Ac1 Ga1 Ir1 O6 (space group P312, No. 149)
functional: DFT (r2SCAN)
calculated band gap Eg: 0.56 eV